Computed values

Within PET-OMat-S (machine-learned potential), Mo$_2$N$_3$W [P-6m2] ((11-20)-plane biaxial strain: +2%) is found to have an energy relative to the unstrained cell of 18.13 meV/atom and a mean in-plane stress, positive in tension of 13.81 GPa.
In$_2$N$_5$Sc$_3$ [R-3m] (-2.4% uniaxial deformation along [0001]) was studied in PET-OMat-S+D3(BJ) (machine-learned potential), where its energy relative to the unstrained cell equals 6.441 meV/atom and its uniaxial stress, positive in tension equals -7.372 GPa.